Simulation summary

We ran rev-vdW-DF2 on the reaction HBr* → Br* + H* on Al-terminated Al3Ti(110) (remark: this method missed its lab check) and found that its activation barrier from the adsorbed reactant is 0.05 eV and its energy of the transition state relative to the gas-phase reactant is -0.23 eV.